1. In0.375Ga0.625As0.375P0.625/AlxGa1−xAs (x = 0.4375) heterojunction (substrate: GaAs(001)): HSE06 + SOC conduction band step from the first layer to the second layer 0.351 eV, valence band step from the second layer to the first layer 0.005 eV, theoretical band gap of the first layer 1.560 eV, theoretical band gap of the second layer 1.916 eV
2. Au (111)/La2SiO5 (−101): r2SCAN+rVV10 (remark: this method failed a lab check: a work of adhesion's change between two substrates) work of interfacial separation per unit area 0.72 J/m2, W_adh (upper limit 2 × metal surface energy) 0.72 J/m2, Young's contact angle 115 °